Q: What does PBEsol give for Ta2N (space group I41/amd)?
A: The volume is 13 Å³/atom.

Q: What does r2SCAN give for GeO4Ti (space group P312, no. 149)?
A: The density is 2.423 g/cm³, the mean distance to the nearest neighbour is 1.752 Å, the lattice constant a is 5.568 Å, the lattice constant c is 9.421 Å and the mean distance from the Ti site to its 4 nearest neighbours is 1.807 Å.

Q: What does PBEsol give for distorted antiperovskite AsCa3N (+1.5% biaxial strain in (010), no Poisson relaxation)?
A: The energy relative to the unstrained cell is 4.360 meV/atom and the mean in-plane stress, positive in tension is 2.203 GPa.

Q: What does PBEsol give for ordered Cd0.5Hg0.5Se (space group P3m1, no. 156) ((11-20)-plane biaxial strain: -1.5%)?
A: The lowest optical phonon at the zone centre (negative if imaginary) is 23.65 cm⁻¹.

Q: What does PBE give for ordered Mg0.5Hg0.5Se (space group P-4m2, no. 115)?
A: The density is 5.526 g/cm³, the mean distance to the nearest neighbour is 2.628 Å, the lattice constant a is 4.360 Å, the lattice constant c is 6.050 Å and the mean distance from the Mg site to its 4 nearest neighbours is 2.601 Å.

Q: What does LDA give for ordered Mg0.5Cd0.25Zn0.25O (space group P3m1, no. 156) (pressure: 3 GPa)?
A: The lattice constant a is 3.260 Å, the lattice constant c is 10.61 Å, the density is 4.940 g/cm³, the mean distance to the nearest neighbour is 1.958 Å, the shortest distance from Zn to its first shell of neighbours is 1.928 Å and the longest distance from Zn to its first shell of neighbours is 1.972 Å.

Task: estimate the rev-vdW-DF2 result for Mo3ReS8 (space group Imm2, no. 44) (under uniaxial strain of +1.5% in the [100] direction) (remark: doubtful).
Answer: density of states within about 0.4 eV of the Fermi level 0.262 states/eV per atom

Q: What does LAK give for ordered YIn0.5Ga0.5O3 (space group R3, no. 146) (pressure: 16 GPa)?
A: The electron effective mass is 0.39 m_e.